[r2SCAN meta-GGA] orthorhombic NaMg₂(SeO₃)₂(OH) [Pnma]: hole mass (along a) = 5.3 m_e, hole mass (along c) = 13 m_e, hole mass (along b) = 20 m_e
[r2SCAN meta-GGA] Sc2Ti2Ge2C [I4/mmm]: electrons per atom (filled shells, Ge 4p) = 3.4, band centre from the Fermi level (filled shells, Ge 4p) = -2.69 eV, electrons per atom (filled shells, C 2p) = 3.4, band centre from the Fermi level (filled shells, C 2p) = -3.77 eV
[r2SCAN+rVV10] tetragonal Ba₂Sc₂Bi₂S [I4/mmm]: unscreened plasma energy of free electrons = 2.08 eV, least unscreened plasma energy over polarisations = 1.53 eV, lowest plasmon = 11.10 eV, sunlight absorbed by an opaque piece = 63 %, daylight through a 10 nm film = 41 %, width of hyperbolic range = 0.00 eV
[r2SCAN+U] tetragonal GaVMoO₆ [P4₂nm]: electrons per atom (filled shells, Mo 4d) = 3.4, band centre from the valence band top (filled shells, Mo 4d) = -4.23 eV, electrons per atom (filled shells, O 2p) = 4.9, band centre from the valence band top (filled shells, O 2p) = -3.42 eV
[r2SCAN meta-GGA] hexagonal Zr₃Rh₂IrAl₃ [P-62m]: field gradient Vzz (Al) = -0.54 ×10²¹ V/m², field gradient's asymmetry (Al) = 0.28, quadrupole coupling size (Al) = 1.91 MHz, highest NQR line (Al) = 0.563 MHz
[r2SCAN meta-GGA] Ca2AuZn7 [P-4m2]: volume = 18.8 Å³ per atom
[r2SCAN+rVV10] rhombohedral ordered LaSb₀.₅P₀.₅ [R-3m] (remark: metallic, and in good metals electrons carry most of the heat): bulk over shear modulus = 1.70, longitudinal sound speed = 4.53 km/s, transverse sound speed = 2.60 km/s, mean sound speed = 2.89 km/s, Debye temperature = 274 K, minimum lattice thermal conductivity = 0.55 W/(m K)
[r2SCAN meta-GGA] cubic Ta₆FeIn [Pm-3] (remark: metallic, and in good metals electrons carry most of the heat): bulk over shear modulus = 2.14, longitudinal sound speed = 4.50 km/s, transverse sound speed = 2.42 km/s, mean sound speed = 2.70 km/s, Debye temperature = 309 K, minimum lattice thermal conductivity = 0.77 W/(m K)
[r2SCAN+rVV10] monoclinic Y₄IrTe₂Se [P2/m]: formation energy = -1.54 eV per atom
[r2SCAN meta-GGA] hexagonal tungsten dinitride [P6₄22]: electron density of states mass = 0.30 m_e, effective density of conduction states at 300 K = 4.2e+18 per cm³, distance to the next conduction band = 1.27 eV, hole mass = 0.89 m_e, hole density of states mass = 2.0 m_e, effective density of valence states at 300 K = 6.8e+19 per cm³
[r2SCAN meta-GGA] tetragonal MgNbPd₆ [P4/mmm]: mean Bader basin volume (Mg) = 5.5 Å³, mean Bader basin volume (Nb) = 12.5 Å³, mean Bader basin volume (Pd) = 17.3 Å³
[r2SCAN+rVV10] triclinic C₁₀H₂₆Cl₂N₆NiO₈ [P-1]: formation energy = -0.59 eV per atom
[r2SCAN meta-GGA] tetragonal LaRhIrP₂ [P4/nmm]: states at Fermi level with spin-orbit coupling = 0.51 per eV per atom, cohesive energy with spin-orbit coupling = 5.66 eV/atom
[r2SCAN shifted to the HSE06 gap] orthorhombic LiScTiO₄ [Imma]: refractive index at long wavelengths = 2.02, electronic permittivity = 4.09, refractive index at 589 nm = 2.08, birefringence at long wavelengths = 0.074, birefringence at 589 nm = 0.087, Abbe number = 26
[r2SCAN meta-GGA] hexagonal La₂Ni₂SbAs [P-6m2]: mean interband ε2 from 800 to 2500 nm = 18
[r2SCAN meta-GGA] hexagonal Ni₁₂Pt₂Si₇ [P-6]: mean interband ε2 from 800 to 2500 nm = 25